First-principles data

Q: What does scalar-relativistic r²SCAN give for a pair of neutral Sb and Cs atoms in vacuum (lowest-energy electronic state found)?
A: The E_HOMO at R = 0.8 Å is -3.82 eV, the E_HOMO at R = 0.9 Å is -3.13 eV, the E_HOMO at R = 1 Å is -3.52 eV, the E_HOMO at R = 1.1 Å is -3.82 eV, the E_HOMO at R = 1.2 Å is -3.98 eV and the E_HOMO at R = 1.3 Å is -4.06 eV.

Task: estimate the scalar-relativistic r²SCAN result for a pair of neutral Pd and Sn atoms in vacuum (lowest-energy electronic state found).
Answer: E_HOMO at R = 1.4 Å -4.22 eV, E_HOMO at R = 1.5 Å -4.02 eV, E_HOMO at R = 1.6 Å -4.16 eV, E_HOMO at R = 1.8 Å -4.35 eV, E_HOMO at R = 2 Å -4.41 eV and E_HOMO at R = 2.2 Å -4.40 eV

Q: What does scalar-relativistic r²SCAN give for a pair of neutral H and Mo atoms in vacuum (lowest-energy electronic state found)?
A: The E_HOMO at R = 0.05 Å is -3.59 eV, the E_HOMO at R = 0.07 Å is -3.68 eV, the E_HOMO at R = 0.1 Å is -3.95 eV, the E_HOMO at R = 0.125 Å is -4.13 eV, the E_HOMO at R = 0.15 Å is -4.15 eV and the E_HOMO at R = 0.2 Å is -4.02 eV.

Task: estimate the scalar-relativistic r²SCAN result for a pair of neutral Cl and As atoms in vacuum (lowest-energy electronic state found).
Answer: E_HOMO at R = 0.2 Å -3.97 eV, E_HOMO at R = 0.25 Å -4.36 eV, E_HOMO at R = 0.3 Å -4.15 eV, E_HOMO at R = 0.35 Å -5.31 eV, E_HOMO at R = 0.4 Å -3.66 eV and E_HOMO at R = 0.45 Å -2.88 eV

Task: estimate the scalar-relativistic r²SCAN result for a pair of neutral In and Sn atoms in vacuum (lowest-energy electronic state found).
Answer: E_HOMO at R = 0.8 Å -1.45 eV, E_HOMO at R = 0.9 Å -1.23 eV, E_HOMO at R = 1 Å -4.73 eV, E_HOMO at R = 1.1 Å -6.43 eV, E_HOMO at R = 1.2 Å -6.13 eV and E_HOMO at R = 1.3 Å -5.75 eV

Task: estimate the scalar-relativistic r²SCAN result for a pair of neutral Mo and In atoms in vacuum (lowest-energy electronic state found).
Answer: E_HOMO at R = 0.8 Å -3.79 eV, E_HOMO at R = 0.9 Å -3.81 eV, E_HOMO at R = 1 Å -3.81 eV, E_HOMO at R = 1.1 Å -3.83 eV, E_HOMO at R = 1.2 Å -3.93 eV and E_HOMO at R = 1.3 Å -4.20 eV

Task: estimate the scalar-relativistic r²SCAN result for an isolated pair of neutral Cu and Cs atoms (lowest electronic state found).
Answer: E_HOMO at R = 0.8 Å -2.51 eV, E_HOMO at R = 0.9 Å -2.85 eV, E_HOMO at R = 1 Å -3.10 eV, E_HOMO at R = 1.1 Å -3.17 eV, E_HOMO at R = 1.2 Å -3.16 eV and E_HOMO at R = 1.3 Å -3.12 eV

Task: estimate the scalar-relativistic r²SCAN result for an isolated pair of neutral Ca and Pt atoms (lowest electronic state found).
Answer: E_HOMO at R = 0.3 Å -4.80 eV, E_HOMO at R = 0.35 Å -4.55 eV, E_HOMO at R = 0.4 Å -4.26 eV, E_HOMO at R = 0.45 Å -2.51 eV, E_HOMO at R = 0.5 Å -2.19 eV and E_HOMO at R = 0.6 Å -2.81 eV